Simulation summary

At the HISS level, TaCo (Pm-3m) (remark: not the ground state) shows a calculated band gap of 0.0 eV.
According to HSE12s, Mn4Co3Ni (Amm2) (on the lattice of Ti4Co3Ni) has a magnetic moment per atom of 2.8 Bohr magnetons per atom.
According to r²SCAN, Sc4As2Se3 (#12) has an orientationally averaged effective hole mass (harmonic average) of 0.429 m_0.
According to r2SCAN+D3(BJ), C4H10N2S4 (P21/c) (at 6 GPa) (remark: doubtful: the k-mesh, or the interpolation on it, may be too coarse) has an a of 3.071 Å, a cell parameter along the b axis of 9.718 Å, a lattice parameter c of 11.96 Å, a ρ_calc of 1.999 g cm⁻³ and a dilatation ΔV/V of -27.10 %.